First-principles data

Compound	Space group	Functional	Largest atomic moment [μB]	Magnetisation [T]	Size of the spin polarisation at Fermi level [%]	Lead of parallel spins over the best other order [meV per magnetic atom]
K3Co4As4	I-43m	DFT (r2SCAN)	1.67	0.00	0.00	-106